Compound, Case, Theory, Remark, Enthalpy at 298 K relative to the separated reactants [kJ/mol]
reactant complex of the gas-phase reaction Si(CH3)2(N(CH3)2)2 + cyclo[NHSiH2NHSiH2] → Si(CH3)2(N(CH3)2)(NHSiH2NHSiH2N(CH3)2), singlet; second reactant: a molecular model of a silazane ring of two Si; surface modeled: silicon nitride, PW6B95-D3(BJ)//ωB97X-D3(BJ), not checked against measurements; a structure keeps a stray imaginary mode, -26.9
reactant complex of the gas-phase ligand exchange SiH3N(CH3)2 + AlH3 → SiH4 + AlH2(N(CH3)2), singlet, PW6B95-D3(BJ)//ωB97X-D3(BJ), not checked against measurements, -110.2
product complex of the gas-phase abstraction WH2Cp2 + H → WHCp2 + H2, doublet, PBE0-D3(BJ)//ωB97X-D3(BJ), not checked against measurements; strong spin-orbit coupling is left out, -121.1
the reactant complex of the gas-phase reaction MoCp2 + HOSiH2OSiH2OH → MoH(OSiH2OSiH2OH)Cp2, triplet; second reactant: a molecular model of a pair of neighbouring silanols; surface modeled: silica, r²SCAN-D4//ωB97X-D3(BJ), not checked against measurements, -49.4
entrance complex for the WF5 + SiH3F abstraction channel of the gas-phase WF6 + SiH3 reaction, doublet, PBE0-D3(BJ)//ωB97X-D3(BJ), not checked against measurements; strong spin-orbit coupling is left out, -1.3
intermediate of the gas-phase silylation Pt(CH3)2(cod) + SiH4 → Pt(SiH3)(CH3)(cod) + CH4, "singlet, whose only reacting bonds are the old Pt-C and the new Pt-Si; cod: 1,5-cyclooctadiene", PW6B95-D3(BJ)//ωB97X-D3(BJ), not checked against measurements, 17.8
the reactant complex of the gas-phase oxidative addition RhCl(PF3)2 + NH3 → RhH(NH2)Cl(PF3)2, singlet, PW6B95-D3(BJ)//ωB97X-D3(BJ), not checked against measurements, -143.8
Si(CH3)3(OCH3)···Si(OH)(CH3)(OSiH3)2 pre-reactive complex leading to Si(CH3)(OSiH3)2(OSi(CH3)3) + CH3OH in the gas phase, singlet; second reactant: a molecular model of a silanol beside a methyl; surface modeled: a low-k organosilicate, ωB97M-V//ωB97X-D3(BJ), not checked against measurements, -40.1
product complex that precedes separation into CH3OH and Si(NH2)(OSiH3)3 in the vapor-phase NH3 + Si(OCH3)(OSiH3)3 reaction, singlet; second reactant: a molecular model of a methoxy group; surface modeled: silica, PBE0-D3(BJ)//ωB97X-D3(BJ), not checked against measurements, 15.2
intermediate in the gas-phase formation of RhH(PF3)2 and AlH2Cl from RhCl(PF3)2 and AlH3 via ligand exchange, "singlet, with both the old and the new bonds", PW6B95-D3(BJ)//ωB97X-D3(BJ), not checked against measurements, -239.8
entrance complex for the Al(CH3)2 + SiCl4 abstraction channel of the gas-phase Al(CH3)2Cl + SiCl3 reaction, doublet, r²SCAN-D4//ωB97X-D3(BJ), not checked against measurements, -33.6
gas-phase adduct of MoOCl4 with HCOOH preceding protonolysis to MoO(HCOO)Cl3 and HCl, singlet, PW6B95-D3(BJ)//ωB97X-D3(BJ), not checked against measurements, -59.3